Simulation summary

N dopant at the O site of amorphous In-Ga-O with cation ratio In:Ga = 1:5 by HSE06 (remark: a learned potential made the glass; not checked against measurements, and a related check on crystals missed) → intersite standard deviation of the energy change on filling the oxygen vacancy (per ½N2 consumed, vacant site charge 0, filled site charge -1, ε_F at the CBM) 0.58 eV